First-principles data

Within r²SCAN+rVV10, TaK$_3$I$_2$Cl$_6$ [C2/m] is found to have an I quadrupolar coupling magnitude of 154 MHz and a max. NQR freq. (I) of 46.2 MHz.
RhNiSc$_6$ [I4/mmm] was studied in r²SCAN, where its ρλ product along the least favorable axis equals 25.2 ×10⁻¹⁶ Ω m² and its degree of spin polarization of the current equals 8 %.
Within r²SCAN, InN$_3$O$_9$ [Cc] is found to have a nearest-neighbour N–O distance of 1.21 Å and a nearest-neighbour In–O distance of 2.18 Å.
C$_2$H$_8$AsNO$_6$ [P2$_1$/c] was studied in r²SCAN+rVV10, where its energy separation between the two highest valence bands equals 0.00 eV.
Within r²SCAN, LaAu2As2 [Cmcm] is found to have an imaginary dielectric function ε$_2$ (interband only) at 0.5 eV of 39, an imaginary dielectric function ε$_2$ (interband only) at 0.75 eV of 25, an imaginary dielectric function ε$_2$ (interband only) at 1 eV of 21, an imaginary dielectric function ε$_2$ (interband only) at 1.25 eV of 17, an imaginary dielectric function ε$_2$ (interband only) at 1.5 eV of 17 and an imaginary dielectric function ε$_2$ (interband only) at 2 eV of 19.
Within r²SCAN+rVV10, C$_7$H$_{15}$NO$_4$ [P2$_1$] is found to have a second-order elastic constant C$_{44}$ of 15.4 GPa, a second-order elastic constant C$_{55}$ of 7.1 GPa, a second-order elastic constant C$_{66}$ of 10.9 GPa, a second-order elastic constant C$_{15}$ of 0.3 GPa, a second-order elastic constant C$_{25}$ of -0.6 GPa and a second-order elastic constant C$_{35}$ of 1.5 GPa.
Ga$_3$Nb$_2$Ti$_4$C$_3$ [C2/c] was studied in r²SCAN, where its Ti 3d PDOS at E$_F$ (states/eV/Ti atom) equals 0.68, its Nb 4d PDOS at E$_F$ (states/eV/Nb atom) equals 0.60, its Ga 4s PDOS at E$_F$ (states/eV/Ga atom) equals 0.014, its Ga 4p PDOS at E$_F$ (states/eV/Ga atom) equals 0.12 and its C 2p PDOS at E$_F$ (states/eV/C atom) equals 0.025.
Ba3CeCrS6 [R-3c] was studied in r²SCAN+rVV10, where its Cr quadrupolar coupling magnitude equals 2.08 MHz, its max. NQR freq. (Cr) equals 1.04 MHz, its V$_{zz}$(S) equals 5.43 ×10²¹ V/m², its electric field gradient asymmetry η at the sulfur nucleus equals 0.22, its S quadrupolar coupling magnitude equals 9.11 MHz and its max. NQR freq. (S) equals 4.59 MHz.
Fe$_2$LaBaO$_6$ [Fm$\bar{3}$m] was studied in r²SCAN+U, where its electron occupation of the 3d subshell per iron atom equals 5.6, its occupied Fe 3d band center relative to the Fermi level equals -6.39 eV, its electron occupation of the 2p subshell per oxygen atom equals 5.1 and its occupied O 2p band center relative to the Fermi level equals -3.04 eV.
Within HSE06, AlK$_3$F$_6$ [Fm$\bar{3}$m] is found to have a calculated E$_g$ of 8.7 eV.
Within r²SCAN+U, FeYbF$_6$ [R$\bar{3}$] is found to have a nearest-neighbour Fe–F distance of 1.94 Å and a nearest-neighbour Yb–F distance of 2.14 Å.
GaPt$_6$Si [I$\bar{4}$2m] was studied in r²SCAN, where its reflectance at 450 nm equals 57 %, its reflectance at 550 nm equals 58 %, its reflectance at 633 nm equals 57 % and its reflectance at 650 nm equals 56 %.
CoPtSi4 [P4/mmm] was studied in r²SCAN, where its lightness in the CIE L*a*b* color space equals 64, its CIE a* equals 4, its b* (CIELAB color) equals -6 and its C*$_{ab}$ equals 7.
Within r²SCAN+rVV10, YSbS$_3$ [P2$_1$/m] is found to have an electron mass parallel to the b-axis of 0.32 m_0, an electron m* at 8° relative to the a–b plane normal of 1.9 m_0 and an effective mass of electrons at an angle of 8° to the crystallographic a axis of 10 m_0.
Pd3AgBi [P21/m] was studied in r²SCAN, where its nearest-neighbour Pd–Ag distance equals 2.81 Å and its nearest-neighbour Pd–Bi distance equals 2.86 Å.
Al$_3$Ni$_2$Ca [Cmcm] was studied in r²SCAN, where its ⟨ε$_2$^inter⟩ (800–2500 nm) equals 31.